PBEsol on HSE06 geometries predicts that a Fe-on-Si substitution (Fe$_{Si}$) in 4H-SiC (4H polytype, charge -1, spin 5/2, on the hexagonal site of Si, about C3v symmetry, nucleus: Si with 4 C at 1.84 to 1.90 Å, 3.08 Å from the atom with the most spin, mean of 6 alike) has a N↑ − N↓ in the atom's Voronoi cell of 0.030 electrons.
r2SCAN on HSE06 geometries predicts that a F-on-O substitution (F$_{O}$) in monoclinic HfO$_2$ in P2$_1$/c (charge 0, spin 1/2, on the O site with 3 Hf at a mean 2.08 Å, about C1 symmetry, nucleus: Hf with 7 O at 2.05 to 2.24 Å, 3.38 Å from the atom with the most spin) has a N↑ − N↓ in the atom's Voronoi cell of 0.033 electrons.
r2SCAN on HSE06 geometries predicts that a B–Cu defect pair (B$_{Si}$–Cu$_{i}$) in α-quartz SiO$_2$ (charge -1, spin 1/2, about C2 symmetry, nucleus: Si with 4 O at 1.65 to 1.71 Å and 1 Cu at 2.34 Å, 2.34 Å from the atom with the most spin) (remark: this charge is never the stable one) has a N↑ − N↓ in the atom's Voronoi cell of 0.213 electrons.
PBEsol on HSE06 geometries predicts that an In–Sn defect pair (In$_{Si}$–Sn$_{Si}$) in diamond cubic Si in Fd$\bar{3}$m (charge 0, spin 1/2, about C3v symmetry, nucleus: Si with 4 Si at 2.34 to 2.36 Å, 6.14 Å from the atom with the most spin, mean of 3 alike) has a N↑ − N↓ in the atom's Voronoi cell of 0.025 electrons.
DD-PBE0 on HSE06 geometries predicts that a vacancy on the O sublattice (V$_{O}$) in ZrSiO$_4$ in I4$_1$/amd (charge -1, spin 1/2, about Cs symmetry, nucleus: Zr with 7 O at 2.11 to 2.29 Å, 3.56 Å from the atom with the most spin) has a N↑ − N↓ in the atom's Voronoi cell of 0.018 electrons.
r2SCAN on HSE06 geometries predicts that P on Si's site next to interstitial H in Si2N2O in Cmc21 (charge +1, spin 1/2, about C1 symmetry, nucleus: Si with 1 O at 1.61 Å and 3 N at 1.71 to 1.78 Å, 2.88 Å from the atom with the most spin) (remark: this charge is never the stable one) has a N↑ − N↓ in the atom's Voronoi cell of -0.001 electrons.
HSE06 gives a vacancy of O in HfSiO4 in I41/amd (charge -3, spin 1/2, about Cs symmetry, nucleus: Si with 3 O at 1.77 to 1.78 Å and 1 Hf at 2.53 Å, 2.53 Å from the atom with the most spin) (remark: the state is in doubt) a N↑ − N↓ in the atom's Voronoi cell of 0.225 electrons, an atomic s spin population ρ$_s$ (PAW sphere) of -0.003 electrons, a N$_p$↑ − N$_p$↓ in the atom's PAW sphere of 0.043 electrons and an integrated d spin density inside the atomic PAW sphere of 0.018 electrons.
DD-PBE0 on HSE06 geometries predicts that Sb on N's site in beta-Si3N4 in P63/m (charge -1, spin 1/2, on the N site with 3 Si at a mean 1.74 Å, about Cs symmetry, nucleus: Si with 4 N at 1.68 to 1.75 Å, 3.1 Å from the atom with the most spin, mean of 2 alike) (remark: this charge is never the stable one) has a N↑ − N↓ in the atom's Voronoi cell of 0.030 electrons.
r2SCAN on HSE06 geometries gives a vacancy of In next to a vacancy of P in zinc-blende InP in F-43m (charge -1, spin 1/2, about C3v symmetry, nucleus: P with 4 In at 2.56 Å, 6.32 Å from the atom with the most spin, mean of 6 alike) (remark: this charge is never the stable one) a N↑ − N↓ in the atom's Voronoi cell of 0.007 electrons.
DD-PBE0 on HSE06 geometries gives a B–vacancy defect pair (B$_{Ga}$–V$_{Ga}$) in wurtzite GaN (charge -2, spin 1/2, about C1 symmetry, nucleus: Ga with 4 N at 1.93 to 2.00 Å, 2.0 Å from the atom with the most spin) a N↑ − N↓ in the atom's Voronoi cell of -0.004 electrons.
r2SCAN on HSE06 geometries predicts that a B–vacancy defect pair (B$_{Si}$–V$_{Si}$) in zinc-blende Si$_{0.5}$Ge$_{0.5}$ (an ordered alloy, charge -1, spin 1, about Cs symmetry, nucleus: Si with 4 Ge at 2.40 to 2.43 Å, 5.74 Å from the atom with the most spin, mean of 2 alike) has a N↑ − N↓ in the atom's Voronoi cell of 0.057 electrons.
DD-PBE0 on HSE06 geometries gives Ga on Hf's site in HfZrO4 in Pc (polar orthorhombic phase, Hf and Zr in alternate (001) planes, charge 0, spin 1/2, about C1 symmetry, nucleus: Hf with 7 O at 2.02 to 2.36 Å, 2.36 Å from the atom with the most spin) (remark: a lower, rearranged state exists) a N↑ − N↓ in the atom's Voronoi cell of -0.010 electrons.